Computed values

Within r²SCAN+D3(BJ)-ATM, Ta3MoO8 in I4/mmm is found to have a D(E) averaged from about 0.4 eV below to about 0.4 eV above E$_{F}$ of 0.469 states/eV per atom, a spin polarisation near the Fermi level of 90.31 % and a maximum site-projected spin moment of 1.648 μ_B.

Within DFT-r2SCAN, Gd3Fe3AlGa2 in Amm2 is found to have a total magnetic moment per atom of 3.04 Bohr magnetons per atom.

Within TM, monoclinic Mo1 Nb1 S1 Se5 W1 in Cm (biaxially strained by +3.6% in the (001) plane) is found to have a calculated energy gap of 0.00 eV.

tetragonal Y-Co-In compound Y$_{2}$Co$_{2}$In in P4/mbm was studied in DFT-PBEsol (remark: doubtful), where its D(E) averaged from about 0.2 eV below to about 0.2 eV above E$_{F}$ equals 0.859 states/eV per atom, its spin polarisation near the Fermi level equals -20.66 % and its maximum site-projected spin moment equals 0.457 μ_B.